DFT results

Compound  Space group  System  Theory  Remark  Result
Hg3ZnSe3Te  Pm  -  DFT-PBEsol  -  lowest q = 0 optical phonon frequency ν_opt (minus sign if imaginary) 19.54 1/cm
YAgTe2  P3m1  -  DFT-PBEsol  -  lowest q = 0 optical phonon frequency ν_opt (minus sign if imaginary) 58.90 1/cm; κph ∥ c at 300 K 0.852 W/m·K
Rh2PtSn  P4/mmm  -  DFT-r2SCAN  -  ρλ figure of merit for basal-plane transport 10.21 10⁻¹⁶ Ω m²; ρ × λ parallel to the c axis 8.403 10⁻¹⁶ Ω m²
IrPt5  P4/mmm  -  vdW-DF3-opt2  -  near-Fermi-level density of states (DOS, window half-width ≈ 0.4 eV) 1.445 states/eV per atom
MoCrN  P4/nmm  -  DFT (LDA)  -  formation enthalpy -0.54 eV/atom
HgZn2Te3  Imm2  -  Stillinger-Weber (force field)  -  polycrystalline shear modulus in the Voigt-Reuss-Hill approximation 17.77 GPa; Hill-averaged Young's modulus 47.49 GPa; Voigt-Reuss-Hill Poisson ratio ν_VRH 0.336; polycrystalline P-wave velocity 3.308 km s⁻¹; transverse wave speed cT in a polycrystalline solid 1.644 km s⁻¹; Debye temperature (elastic) 176.7 K
MgZnSn2As4  I-4  -  MACE-MPA-0 (machine-learned potential)  without LO-TO splitting  ω_max(Γ) 302 1/cm
Al3Ga2Sb2As3  Cm  (001) in-plane biaxial strain of -1%  DFT-HSE06  -  first-shell Ga bond distance (max.) 2.625 Å; strain perpendicular to the (001) plane 0.745 %